Computed values

| compound | system | theory | remark | quadrupole coupling C_Q of ¹⁷O [MHz] | field-gradient asymmetry η |
|---|---|---|---|---|---|
| low-density a-InGaZnO4 (ρ = 4.75 g/cm³) | O atom (bonded to 1 In, 1 Ga and 1 Zn; 3.29 Å from the defect) at interstitial H (charge -1; as a hydroxyl; nearest metals Zn at 2.6 Å, In at 2.7 Å, Ga at 2.7 Å, Zn at 2.8 Å and Ga at 2.9 Å) | r²SCAN | such values missed their lab check; a learned potential made the glass; metals trap two of the electrons, and in HSE06 such forms are almost never as stable as charge +1; includes a lasting rearrangement of the glass | 5.08 | 0.58 |